Simulation summary

- H2* on CH2CHCH2-precovered Mo(110), 1.8 CH2CHCH2 nm⁻², lateral cell area: 1.12 nm²: rev-vdW-DF2 (remark: this method missed its lab check on clean surfaces) adsorption energy E_ads (negative = bound) -0.39 eV
- TaCl5 adsorbed on 4H-SiC(0001), with one OH on each top Si atom, coverage 1.02 per nm², intact: HSE06-D3//r²SCAN+rVV10 (remark: not checked against measurements; an idealized termination) adsorption energy (negative if bound) -0.58 eV
- pyridine adsorbed on fluorinated rutile TiO2(110), with 5.2 terminal F and 5.2 bridging F per nm², adsorbed without dissociation, 0.87/nm²: ωB97M-V//r²SCAN+rVV10 (remark: not checked against measurements; depends on the slab's thickness; the surface is metastable, as it has a lower form) adsorption energy (negative if bound) -0.68 eV
- HNMe2 adsorbed on fluorinated bixbyite Y2O3(111), with 3.1 bridging F per nm², adsorbed without dissociation, 0.52/nm²: RPBE-D3//r²SCAN+rVV10 (remark: not checked against measurements) adsorption energy (negative if bound) -1.20 eV